Within HSE06-D3//r2SCAN+rVV10, Zr(NEtMe)4 adsorbed on bare GaAs(110) (0.55 intact molecules per nm²) (remark: the same calculation in r2SCAN+rVV10 missed its lab check) is found to have an electronic adsorption energy ΔE_ads, exothermic negative of -2.39 eV.
Within rev-vdW-DF2//r2SCAN+rVV10, SiMe3Cl adsorbed on bare Si(111), with adatoms and rest atoms (2×2) (0.65 intact molecules per nm²) (remark: the same calculation in r2SCAN+rVV10 missed its lab check; at best metastable, as a reacted form is lower in r2SCAN+rVV10) is found to have an electronic adsorption energy ΔE_ads, exothermic negative of -0.47 eV.
aniline adsorbed on bare rutile GeO2(110) (0.93 intact molecules per nm²) was studied in RPBE-D3//r2SCAN+rVV10 (remark: depends on the slab's thickness), where its electronic adsorption energy ΔE_ads, exothermic negative equals -1.80 eV.
Within r2SCAN+rVV10//rev-vdW-DF2, Al(C2H5)3* on Al-terminated D0₂₃ (tI16) ZrAl3(110) (remark: the same calculation in rev-vdW-DF2 missed its lab check; some starts fell apart, so it may be short-lived) is found to have an adsorbate binding energy (negative = attractive) of -1.54 eV and a reaction energy of formation from solid aluminum, gaseous CH4 and gaseous H2 of 3.34 eV.
GaMe3 adsorbed on fluorinated wurtzite ZnO(0001), with 5.6 bridging F per nm² (coverage 0.92 per nm², intact) was studied in rev-vdW-DF2//r2SCAN+rVV10 (remark: not checked against measurements; the slab has an unscreened polarization field), where its electronic adsorption energy ΔE_ads, exothermic negative equals -0.93 eV.
atomic F adsorbed on Al/Cu-terminated η2-CuAl(001) (axes b < c < a) was studied in RPBE//rev-vdW-DF2 (remark: the same calculation in rev-vdW-DF2 missed its lab check), where its adsorbate binding energy (negative = attractive) equals -5.40 eV and its ΔE_form (ref. HF(g) and H2(g)) equals -1.72 eV.
EtSH adsorbed on fluorinated bixbyite In2O3(111), with 10.1 F per nm² (0.56 intact molecules per nm²) was studied in HSE06-D3//r2SCAN+rVV10 (remark: not checked against measurements; one of several forms of this termination), where its electronic adsorption energy ΔE_ads, exothermic negative equals -1.34 eV.
Within RPBE//rev-vdW-DF2, CH3CH2I adsorbed on Ru(0001) with an F precoverage of 11.8 nm⁻² (A = 1.02 nm²) (remark: the same calculation in rev-vdW-DF2 missed its lab check on clean surfaces) is found to have an adsorbate binding energy (negative = attractive) of -0.25 eV and a change in adsorption energy relative to the clean surface (positive = weaker binding) of 0.19 eV.